* Ga3Al4P6As (R3m): PET-MAD-S 1.6 (machine-learned potential) (remark: without LO-TO splitting) maximum zone-center phonon frequency (no LO-TO splitting) 469 cm⁻¹